GaAl2YN4 [Cmmm] was studied in PET-OMAD-S (machine-learned potential), where its volume per atom equals 10.2 Å³/atom.
Ti2BaCaO6 [P4mm] was studied in r2SCAN, where its calculated direct gap Eg,dir equals 2.764 eV.
Within PET-OMAD-S (machine-learned potential), Zr4HfCN4 [Imm2] (+0.75% shear strain between [100] and [001]) is found to have an E(ε) − E(0) of 0.424 meV atom⁻¹ and a shear stress of 1.534 GPa.
Within MACE-MPA-0 (machine-learned potential), Ga2Cu3Ag3 [P-6m2] is found to have a volume per atom of 15.3 Å³/atom.
CdHgSSe [R3m] was studied in Stillinger-Weber (force field), where its volume per atom equals 26.4 Å³/atom.
beta-V2N was studied in SevenNet-0 (machine-learned potential), where its volume per atom equals 10.5 Å³/atom.
Ni4SiGe3 [Pm] (-0.8% biaxial strain in the (100) plane) was studied in PBEsol, where its first-shell Si bond distance (max.) equals 2.416 Å and its strain component in the direction normal to (100) equals 1.028 %.
K2ClBr [R-3m] was studied in PBEsol (remark: without LO-TO splitting), where its highest-frequency Γ mode without LO–TO splitting equals 148 cm⁻¹.